First-principles data

| Formula | Symmetry | Method | Formation energy from the elements [eV atom⁻¹] |
|---|---|---|---|
| ruthenium trioxide | Imma, no. 74 | r2SCAN+rVV10 | -0.87 |